Simulation summary

crystal & system & method & remark & deepest penetration of the helium projectile beneath the uppermost slab atom (negative if it stays above that atom) [Å] & projectile–W distance of closest approach [Å] & highest single-atom tungsten recoil energy in the target [eV] \\
\hline
clean W(100) & one impact of a neutral 15 eV He atom, incident along the normal, on a line that passes 1.08 Å from W at the top and 1.44 Å from W 1.5 Å below the top, slab at 0 K & r2SCAN molecular dynamics & one trajectory, not a mean & 0.36 & 1.20 & 0.93 \\